* Pd<sub>3</sub>ZnIn<sub>2</sub> [P4/mmm], Cu-for-Pd substitution (Cu<sub>Pd</sub>) (next to 4 In, 6 Pd and 4 Zn), on 1 of 12 sublattice sites: DFT-PBEsol (remark: doubtful) energy of substitution 0.99 eV
* Fe<sub>2</sub>Co<sub>5</sub>Ni<sub>2</sub>Pd<sub>3</sub> [C2/m]: DFT-HSE06 (remark: doubtful: the cells may be in different spin or electronic states, so their differences needn't come from the stated change) magnetic moment per atom 1.60 μ_B/atom
* Ba3SrN2FBr [Pm]: SevenNet-0+D3(BJ) (machine-learned potential) bulk modulus K 46 GPa
* Sr2Sc2O5 [C2/m]: DFT-PBEsol v<sub>t</sub> (polycrystal) 3.173 km s⁻¹, Debye temperature from elastic constants 431.8 K